With r2SCAN+U, we obtain for layered LiCoO2 (R-3m) a calculated Eg of 2.86 eV.
With r2SCAN+rVV10, we obtain for cesium silver chloride (Cs₂AgCl₃) (No. 62) a mean force-constant self-term for Cs of 32 N/m, a mean force-constant self-term for Ag of 44 N/m and a mean force-constant self-term for Cl of 43 N/m.
With r2SCAN + spin-orbit coupling, we obtain for yttrium(III) selenide (No. 70) an intrinsic carrier conc. (T = 900 K) of 7.3e+15 cm⁻³.
Calculations on ytterbium stannate (No. 227) with r2SCAN meta-GGA yield a minimum Sn–O interatomic distance of 2.05 Å and a minimum Yb–O interatomic distance of 2.23 Å.